Crystal  Symmetry  Case  Theory  Remark  Result
cubic Y2O3  Ia-3  N on O's site next to interstitial H, charge -1, spin 1/2, about C1 symmetry, nucleus: Y with 5 O at 2.24 to 2.39 Å, 1 N at 2.43 Å and 1 H at 2.53 Å, with the most spin  r²SCAN on HSE06 geometries  hardly checked against measurements for such a metal; this charge is never the stable one; the orbital term is left out, and may be large; the isotropic part lacks core polarization  isotropic ⁸⁹Y hyperfine coupling a -27.1 MHz; axial ⁸⁹Y hyperfine coupling b (A∥ = a + 2b) -3.87 MHz
indium gallium oxide (amorphous, 3 In per 1 Ga)  -  H atom (neighbours In at 2.10 Å (which has 4 O), In at 2.16 Å (5 O), In at 2.26 Å (5 O); nearest O at 2.72 and 2.91 Å) at an O vacancy holding two H (charge +2; as one H on metal and a hydroxyl; the missing O was bonded to 4 In; nearest metals In at 2.2 Å, In at 2.2 Å, In at 2.2 Å, In at 2.7 Å and In at 3.8 Å)  LAK on r²SCAN geometries  such values missed their lab check, which had only other elements; a learned potential made the glass  quadrupole coupling C_Q of ²H -0.022 MHz; field-gradient asymmetry η 0.88
aqueous-phase scission of the gallium–arsenic bond in Ga(OH)2(H2O)-AsH2 (a molecular model for GaAs) by H2SO4  -  3 additional explicit water molecules, 1 M preassociated etchant, incoming ligand binds to the metal first  PBE0-D3(BJ)/SMD//B3LYP-D4  this method missed its lab check; includes the metal's uptake of water; the metal may hold too few waters  Gibbs energy of the first intermediate relative to the separated reactants (with the bond whole and no new group other than water on the metal, 25 °C) -10.2 kJ/mol
single F-for-O substitution in an amorphous oxide with cation composition In:Ga:Zn = 1:3:2  -  oxygen position formerly bound to one gallium (1.89 Å) and three zinc atoms (1.99, 1.99, 2.00 Å)  HSE06  a learned potential made the glass; not checked against measurements; one site in one model; one of its charges may have a lower form; the ion has left its site, so it's more like an interstitial near a neutral vacancy; includes a lasting rearrangement of the glass  transition level below conduction band (+1/-1) -0.72 eV
Zn2SnO4 (P4122) with Ce at 1.5×10²¹ cm⁻³ on 6.25% of Zn sites  -  neutral dopants periodically arranged on sites of symmetry 2 with 4-fold oxygen coordination, undoped lattice constants from r2SCAN, SOC omitted  r²SCAN  not checked against measurements  mean energy of the third-lowest majority-spin Ce f level in the conduction band (above the valence band edge) 4.89 eV; bottom of the third-lowest majority-spin Ce f level in the conduction band (above the valence band edge) 4.57 eV; top of the third-lowest majority-spin Ce f level in the conduction band (above the valence band edge) 5.10 eV; filling of the third-lowest majority-spin Ce f level in the conduction band 0.0 %; share on Ce of the third-lowest majority-spin Ce f level in the conduction band 86 %
amorphous In-Ga-Zn oxide (In:Ga:Zn = 1:1:4)  -  O atom (bonded to 4 Zn; 3.16 Å from the defect) at interstitial H (charge +1; as a hydroxyl; nearest metals Zn at 2.4 Å, Zn at 2.4 Å, Zn at 2.5 Å, Zn at 2.7 Å and In at 2.7 Å)  r²SCAN  such values missed their lab check; a learned potential made the glass; the sign means little, as η is near 1  quadrupole coupling C_Q of ¹⁷O 2.07 MHz; field-gradient asymmetry η 0.97
(100)-oriented MgO with a clean surface  -  ligand transfer O* + TiF4 → O-TiF3* + F*, which hands F to a top Mg atom (originally bonded to 5 O), surface area of 1.41 nm² per cell  r²SCAN+rVV10  the saddle may be that of another motion  Bader charge of the reacting Mg atom at the transition state 1.76 e; Bader charge of the reacting O atom at the transition state -1.33 e; Bader charge of the reacting Ti atom at the transition state 2.34 e; Bader charge of the reacting F atom at the transition state -0.92 e
indium at the Σ5 (001) twist grain boundary in body-centered cubic molybdenum  -  area per solute atom of 0.99 nm²  r²SCAN  not checked against measurements  free-surface segregation energy from a substitutional site in bulk Mo (negative if bound) (solute left where the cleavage finds it) -2.18 eV
adsorbed Si3H8 on the silicon-terminated (10-12) surface of NbSi2 already bearing 7.8 CH3O per square nanometer  -  in-plane cell area 1.53 nm²  rev-vdW-DF2  the surface itself rearranges; an adsorbed state may be short-lived; it may split as it lands  net Bader charge on the adsorbate 0.01 e; work function change on adsorption 0.06 eV; highest harmonic wavenumber of the adsorbate 2164 cm-1
indium zinc oxide (amorphous, 2 In per 1 Zn)  -  O atom (neighbours Zn at 1.97 Å (which has 4 O), In at 2.20 Å (5 O), In at 2.27 Å (7 O), In at 2.37 Å (6 O); 2.76 Å from the defect) at an O vacancy (charge +2; the missing O was bonded to 3 In; nearest metals In at 2.1 Å, In at 2.6 Å, In at 3.4 Å, In at 3.5 Å and In at 3.5 Å), spectrum broadened by 1 eV, photon energies calibrated using the experimental ZnO peak  r²SCAN with a full core hole  not checked against measurements; a learned potential made the glass  peak cross-section of the O K-edge absorption (1st of 2 peaks) 1.28 Mb; peak cross-section of the O K-edge absorption (2nd of 2 peaks) 0.68 Mb
wurtzite aluminum nitride  P63mc  Be–Ti complex (Be(Al)–Ti(Al)), lowest-energy configuration for each charge state  DD-r²SCAN  not checked against measurements  lowest principal value of the elastic dipole (positive if it expands the crystal) (charge 0) -4.3 eV; middle principal value of the elastic dipole (positive if it expands the crystal) (charge 0) -1.5 eV; highest principal value of the elastic dipole (positive if it expands the crystal) (charge 0) -0.9 eV
Al3Sc(111)/SiO2(0001) coincidence interface (α-quartz, O-terminated), Ni on Al site  -  areal solute density 1/0.87 nm⁻², commensurate 3:4 surface cells, θ = 30°, ε(SiO2) = 1.7%, 1.7%  r²SCAN  this method missed its lab check; an idealized interface, with no sites tried inside the SiO2; the partner has distorted; a lower structure may exist; the conductor would break within itself first; the fracture surfaces are metastable; the bare oxygen-rich face may have a lower form  Rice-Wang change in the work of separation per solute atom (negative if embrittling) (solute on the Al3Sc fracture surface) 1.26 eV; change in the work of separation per area (solute on the Al3Sc fracture surface) 0.23 J/m²
short-circuited TiN(111)/HfO2(001)/TiN(111) capacitor with a polar Pca2_1 film and Ti-terminated electrodes  -  8 cation planes thick, rock-salt TiN strained to fit the film, abrupt single-domain model, polarization counted from cubic fluorite, with 1/2 F added for each outermost cation at its top interface, polarized toward the top interface  PBEsol with a finer k-mesh on r²SCAN+rVV10 geometries  the same calculation in HSE06 missed its lab check  electron barrier (interface that the polarization points away from) 0.90 eV; electron barrier (interface that the polarization points toward) 0.66 eV; hole barrier (interface that the polarization points away from) 3.47 eV; hole barrier (interface that the polarization points toward) 3.71 eV
a-InGaZnO (In:Ga:Zn = 10:1:1)  -  In atom (bonded to 5 O; 2.94 Å from the defect) at an O vacancy with one H 2.6 Å away (charge -1; as H on metal; the missing O was bonded to 3 In; the metals nearest to the vacant site are In at 1.9 Å, In at 2.2 Å, In at 2.3 Å, In at 2.9 Å and Zn at 3.2 Å)  r²SCAN  such values missed their lab check, which had only other elements; a learned potential made the glass; it may ionize in a larger cell; metals trap two of the electrons, and in HSE06 such forms are almost never as stable as charge +1  quadrupole coupling C_Q of ¹¹⁵In -183 MHz; field-gradient asymmetry η 0.86
gold  Fm-3m  Cl trapped at a vacancy, Cl in 12-fold Au coordination  r²SCAN  -  shortest Cl-Au distance 2.98 Å; distance of Cl from the nearest ideal Au site (a vacated one) 0.00 Å
Ir(111) slab with a p(2×2) array of O adatoms in threefold fcc positions (¼ monolayer)  -  N atom (bonded to 2 C and Al; one of 3 alike) of intact adsorbed Al(NMe2)3, adsorbate coverage of 0.98 per nm²  PBEsol ΔSCF on r²SCAN+rVV10 geometries  not checked against measurements  core-level N 1s binding-energy shift (relative to N bonded to 2 C and Al in gaseous Al(NMe2)3, after adding the adsorbate-free surface's work function) 0.03 eV
Pd_4/GaAs(110) (clean surface)  -  lowest-energy non-flat-lying structure  r²SCAN+rVV10  -  shortest Pd-Pd distance within the cluster 2.68 Å; shortest distance to a surface As atom 2.30 Å; net Bader charge on the cluster -0.79 e; net Hirshfeld spin moment on the cluster 0.0 μB; adhesion energy against the free cluster frozen in this shape (positive if bound) 9.86 eV
S on Si's site near the interface of SiO2 on Si0.75Ge0.25(001) strained to Si  -  depth in Si0.75Ge0.25 = 3.9 Å, relative to interface 1  HSE06  one site in one model; this method missed its lab check  transition level above valence band of Si0.75Ge0.25 (+1/0) 0.54 eV
3-layer stack of α-In2Se3-type In2S3 (fourfold side down) in AbBcA BcCaB CaAbC stacking  -  site letters run upward through the stack, cations lowercase and anions uppercase  rev-vdW-DF2 with spin-orbit coupling  not checked against measurements; rough, as the gap is nearly or fully closed  mean electrostatic potential at layer 2's atoms minus layer 1's (from the bottom) -746.6 mV; mean electrostatic potential at layer 3's atoms minus layer 2's (from the bottom) -721.8 mV
polar orthorhombic hafnium oxide  Pca21  Mg–Ta complex (Mg(Hf)–Ta(Hf)), charge 0, spin 1/2, about C1 symmetry, nucleus: Mg with 7 O at 2.10 to 2.44 Å, part of the defect, 2.1 Å from the atom with the most spin  PBEsol on HSE06 geometries  this charge is never the stable one; the electron may be partly the host's own; the isotropic part lacks core polarization  isotropic ²⁵Mg hyperfine coupling a 2.63 MHz; axial ²⁵Mg hyperfine coupling b (A∥ = a + 2b) -0.17 MHz
the reaction Al(C2H5)Cl* → AlCl* + C2H5* on Al/Ru-terminated RuAl(110)  -  -  rev-vdW-DF2  this method puts whole depositions too far uphill  reaction energy (each species adsorbed separately) -0.24 eV
atomic I adsorbed on Ru(0001) precovered with 1.9 (EtCp) per nm²  -  1.59 nm² cell  optB88-vdW//rev-vdW-DF2  the same calculation in rev-vdW-DF2 missed its lab check on clean surfaces  adsorption energy (negative if bound) -3.52 eV
C2/m β-Ga2O3 with 8.33% Bi-for-Ga substitution (3.2×10²¹ dopants per cm³)  -  ordered array of neutral impurities, 6 nearest-neighbor O, pure host's r2SCAN lattice, spin-orbit coupling neglected  r²SCAN  not checked against measurements  computed band gap of the undoped host 2.965 eV; computed gap between the doped cell's filled and empty bands (at the sampled k-points) 2.274 eV
indium gallium oxide (amorphous, 1 In per 1 Ga)  -  O atom (of those within 4 Å) whose 1s level changes most at an O vacancy (charge +2)  r²SCAN ΔSCF  not checked against measurements; a learned potential made the glass; without the cell's charged background, about 0.2 eV higher per unit of positive charge; some sites aren't minima in HSE06; some sites include a lasting rearrangement of the glass  core-level O 1s binding-energy shift (relative to its element's mean in the defect-free film, mean over 38 sites) 0.33 eV; core-level O 1s binding-energy shift (relative to its element's mean in the defect-free film, lowest of 38 sites) -0.83 eV; core-level O 1s binding-energy shift (relative to its element's mean in the defect-free film, highest of 38 sites) 1.23 eV; core-level O 1s binding-energy shift (relative to its element's mean in the defect-free film, mean over the 10 sites where it's bonded to 2 In and 1 Ga) 0.20 eV; core-level O 1s binding-energy shift (relative to its element's mean in the defect-free film, mean over the 3 sites where it's bonded to 2 In and 2 Ga) 0.95 eV; core-level O 1s binding-energy shift (relative to its element's mean in the defect-free film, mean over the 3 sites where it's bonded to 3 In) -0.15 eV